Calculated properties

PET-OMat-S (machine-learned potential) gives Mg2CdS3 (Cmc21) a mixing energy relative to CdS and MgS in the P63mc structure of 1.278 meV atom⁻¹.
DFT-PBE gives the (010) surface of beta-TaNO (P21/c) (5.1 Å film) a ⟨d_NN⟩ of 1.933 angstrom, a film thickness (nucleus to nucleus) of 3.966 angstrom and a smallest interatomic separation of 1.885 angstrom.